Simulation summary

HCoOCl (No. 186) (↑↑ spin arrangement) was studied in DFT-LDA, where its calculated band gap equals 0.00 eV.
Within HSE06+D3, C10H14MgN4O8 (No. 2) is found to have a calculated band gap of 4.80 eV.